glassy InGaZnO4, Zn atom (bonded to 4 O; 1.63 Å from the defect) at an O vacancy (charge +2; the missing O was bonded to 2 Ga and 1 Zn; nearest metals Zn at 1.6 Å, Ga at 2.3 Å, Ga at 2.3 Å, Ga at 2.6 Å and Ga at 3.2 Å)
functional: HSE06 on r²SCAN geometries
remark: such values missed their lab check; a learned potential made the glass
QCC C_Q for Zn-67: -31.4 MHz